DFT results

We ran r²SCAN on interstitial Sb in amorphous W2C (seeded in the largest open-volume sites and relaxed, site-averaged) (remark: a learned potential made the glass) and found that its atoms-in-molecules (AIM) charge on Sb in its relaxed site is -0.17 e, its Bader atomic volume of Sb in the relaxed resting position is 19.0 Å³, its Sb magmom, relaxed site is 0 μB and its first-neighbour distance of the Sb atom at its local energy minimum is 2.49 Å.
We ran r²SCAN on interstitial Sb in amorphous Ta50N32O18 (seeded in the largest open-volume sites and relaxed, site-averaged) (remark: a learned potential made the glass) and found that its net Bader charge on Sb at the saddle point of the lowest-barrier jump is -0.35 e, its volume of the Bader basin of Sb at the easiest hop's saddle is 27.4 Å³, its atomic magnetic moment of Sb at the saddle of the minimum-barrier hop is 0 μB and its nearest-neighbour distance of Sb at the saddle point of the lowest-barrier hop is 2.51 Å.